Calculated properties

At the DFT-r2SCAN level, tetragonal RuWV4 (P4/mmm) shows a N(E) within ~0.2 eV of EF of 0.588 states/eV per atom. According to DFT-PBEsol, rhombohedral Mn3VSe6 (R-3) ((0001) biaxial strain, ε = -1.6%) has a N(E) within ~0.2 eV of EF of 0.615 states/eV per atom, a spin polarisation in the vicinity of the Fermi level of -7.37 %, a largest atomic spin magnetic moment of 2.552 Bohr magnetons, an E_strained − E_unstrained of 3.131 meV/atom and a mean biaxial stress (tension positive) of -1.965 GPa. At the DFT-r2SCAN level, orthorhombic Cd4Y (Pmma) shows a K0 of 61 GPa. At the DFT-PBEsol level, Ca4AsS2Cl (I4/mmm) (remark: doubtful) shows an electron effective mass m* of 0.40 m₀.